Sn on Ga's site next to a vacancy of O in InGaZnO4 (P2/m) (with its cations ordered, on the O site with 1 Ga + 3 In neighbours at a mean 2.15 Å, net spin 0 μB at charge +3 and 1 μB at charge +2, in a metastable form at charge +2) was studied in DD-r²SCAN (remark: one charge is never the lowest (negative U); the pair isn't bound at some charges; such values missed their lab check), where its vertical excitation energy from the defect level to the CBM, initial charge state +2 equals 3.53 eV and its vertical photoluminescence energy for hole capture at charge +2 equals 0.55 eV. An oxygen interstitial in baddeleyite-type hafnium oxide (spin magnetic moments of 1 and 0 μB in charge states +1 and 0, respectively) was studied in r²SCAN (remark: the host also self-traps holes; such energies were too low in their lab check), where its vertical valence-band-to-defect transition energy, initial charge +1 equals 1.92 eV.